Within PBE+D3, thenardite (sodium sulfate) in Fddd, No. 70 is found to have an optical dielectric constant of 2.27. BaGd2ZnO5 in Pnma, No. 62 was studied in PBE+D3, where its net spin moment equals 0.0 Bohr magnetons per atom. calcium fluoride in Fm-3m, No. 225 was studied in r2SCAN+rVV10, where its crystal cohesive energy equals 5.62 eV atom⁻¹. Experimentally, it has a cohesive energy of 370.6 kcal/mol. Within BLYP, orthorhombic bismuth sulfide (remark: it relaxed far from the starting structure; from a calculation that gave no moduli) is found to have an elastic tensor component C11 of 2.6 GPa, an elastic tensor component C12 of 1.0 GPa, an elastic tensor component C13 of 5.9 GPa, an elastic tensor component C33 of 27.3 GPa, an elastic tensor component C44 of 16.3 GPa and an elastic tensor component C66 of -4.2 GPa. Within HSE06, LiCu3TiS4 in P-43m is found to have a calculated minimum direct energy gap of 3.05 eV. α-chromia was studied in LDA, where its highest Γ phonon frequency (with NAC) equals 691 cm^-1. Within PBEsol, zinc-blende InSb in F-43m is found to have a cell parameter a of 6.519 angstrom. Experimentally, it has a = 6.49 Å (zincblende, 298 K). Within B3LYP, Cd2Re2O7 in Fd-3m is found to have a calculated minimum direct energy gap of 1.01 eV.